{"compound": "LaH2–Si(111) interface", "method": "r²SCAN", "areal energy density of the interface [J/m2]": -0.06}
{"compound": "Pnma TiSi(110) on Fddd Sc2S3(001)", "method": "r²SCAN+rVV10", "smallest cross-interface atomic separation [Å]": 2.44, "interface dipole potential [eV]": -0.09}
{"compound": "film of K(110) on SiC(10−10) (4H structure)", "method": "r²SCAN+rVV10", "metal–substrate distance [Å]": 1.95}
{"compound": "CuS–ZnO(000-1) interface", "method": "r²SCAN", "areal energy density of the interface [J/m2]": 1.22}
{"compound": "Nb4N5 on ZnO(0001)", "method": "r²SCAN", "areal energy density of the interface [J/m2]": -1.05}
{"compound": "PtSi–CdS(0001) interface", "method": "r²SCAN with HSE06 band edges", "remark": "this method failed a lab check: a barrier's change between two contacts on one III–V crystal; this method failed a lab check: a barrier's change between two nitrides or other such compounds on Si or Ge", "n-type SBH [eV]": 0.00, "p-type SBH [eV]": 2.16}
{"compound": "inverse perovskite Ti3InN(110) grown on monoclinic La2SiO5(010)", "method": "r²SCAN+rVV10", "remark": "this method failed a lab check: work of separation", "work of interfacial separation [J/m2]": 2.01}
{"compound": "sodalite-type Ca4Al6O13(100) grown on cubic RuTe2(100)", "method": "r²SCAN+rVV10", "work of interfacial separation [J/m2]": 0.53, "smallest cross-interface atomic separation [Å]": 2.15, "interface dipole potential [eV]": -0.40}
{"compound": "film of Cu(001) on V2O5(001) (shcherbinaite structure)", "method": "r²SCAN+rVV10", "remark": "this method failed a lab check: a work of adhesion's change between two substrates", "work of separation (WoS) [J/m2]": 1.06, "adhesion energy Wad (capped at twice the metal's surface energy) [J/m2]": 1.06, "equilibrium contact angle [deg]": 118}
{"compound": "NiBi2 on GaN(000-1)", "method": "r²SCAN with HSE06 band edges", "remark": "this method failed its lab check", "n-type SBH [eV]": 1.45, "p-type SBH [eV]": 1.70}
{"compound": "Co–GaN(10-10) interface", "method": "r²SCAN with HSE06 band edges", "remark": "this method failed its lab check", "n-type SBH [eV]": 0.98, "p-type SBH [eV]": 2.17}
{"compound": "hexagonal MoN(11-20) grown on trigonal GeO2(10-10)", "method": "r²SCAN+rVV10", "smallest cross-interface atomic separation [Å]": 1.88}
{"compound": "Hf2Si–AlN(0001) interface", "method": "r²SCAN with HSE06 band edges", "remark": "this method failed its lab check", "n-type SBH [eV]": 2.59, "p-type SBH [eV]": 3.02}
{"compound": "trigonal SiO2(10-10) grown on body-centered cubic Mo(110)", "method": "r²SCAN+rVV10", "remark": "this method missed its lab check", "film material's bulk k-value (static, out-of-plane)": 4.51, "high-frequency relative permittivity ε∞ of the film's bulk crystal along the interface normal": 2.43}
{"compound": "cubic MnS(100)/cubic SrTe(100) heterojunction", "method": "r²SCAN+rVV10 with HSE06 band edges", "valence band lineup (MnS measured from SrTe) [eV]": -0.24, "conduction band lineup (MnS measured from SrTe) [eV]": 0.39}
{"compound": "crystalline PtW electrode on a-HfO2, with 7 O/nm² at the interface", "method": "r²SCAN", "remark": "a learned potential made the glass", "work function Φ of the detached electrode [eV]": 5.985, "work of separation W_sep without relaxation [J/m2]": 2.585}
{"compound": "Sb in place of Si at the interface of SiO2 on Si(001), graded model", "system": "1.69×10¹⁴ per cm²", "method": "r²SCAN", "remark": "a nearly equal site gives another shift; an idealized interface; this method failed its lab check", "solute segregation energy ΔE_seg referenced to a bulk-like site in Si [eV]": 0.06}
{"compound": "cubic ZrRh3(100) grown on tetragonal SnO(001)", "method": "r²SCAN+rVV10", "smallest cross-interface atomic separation [Å]": 2.78, "interface dipole potential [eV]": 0.72}
{"compound": "P63/mmc Zr2N2S(0001) on P41212 SiO2(101)", "method": "r²SCAN+rVV10 with HSE06 band edges", "valence band lineup (Zr2N2S measured from SiO2) [eV]": 3.01, "conduction band lineup (Zr2N2S measured from SiO2) [eV]": -3.11}
{"compound": "Si in Ag at 550 K", "method": "r²SCAN", "free energy of solute segregation to grain boundaries [eV]": -0.517, "E_seg,min [eV]": -0.651, "volume change per solute atom [Å^3]": -2.761}
{"compound": "cubic Si(110)/B3 BeTe(110) heterojunction", "method": "r²SCAN+rVV10 with HSE06 band edges", "remark": "this method missed its lab check", "conduction band lineup (Si measured from BeTe) [eV]": -1.02}
{"compound": "P2/c MgWO4(010) on I41/a SrMoO4(101)", "method": "r²SCAN+rVV10", "work of interfacial separation [J/m2]": 0.74, "smallest cross-interface atomic separation [Å]": 2.08, "interface dipole potential [eV]": 1.06}
{"compound": "B substituting for Ge at the PdGe(001)/Ge(111) interface", "system": "1.2×10¹⁴ cm⁻²", "method": "HSE", "remark": "an idealized interface; the same calculation in r2SCAN failed its lab check", "n-type Schottky barrier ΦBn [eV]": 0.61, "SBH for holes [eV]": 0.14}
{"compound": "hexagonal MoSe2(0001)/orthorhombic GeSe(100) heterojunction", "method": "r²SCAN+rVV10 with HSE06 band edges", "valence band lineup (MoSe2 measured from GeSe) [eV]": -0.48, "conduction band lineup (MoSe2 measured from GeSe) [eV]": -0.42}